binary-encounter-Bethe (BEB) theory on G0W0 levels//ωB97X-D3(BJ) gives gaseous Ti(NMe2)3(SMe) (name: tris(dimethylamido)(methanethiolato)titanium) (remark: not checked against measurements) a total ionization cross section at an incident electron energy of 50 eV of 36.9 Å², a total ionization cross section at an incident electron energy of 70 eV of 38.5 Å², a total ionization cross section at an incident electron energy of 100 eV of 37.1 Å², a total ionization cross section at an incident electron energy of 200 eV of 29.1 Å², a total ionization cross section at an incident electron energy of 500 eV of 16.9 Å² and a total ionization cross section at an incident electron energy of 1000 eV of 10.2 Å².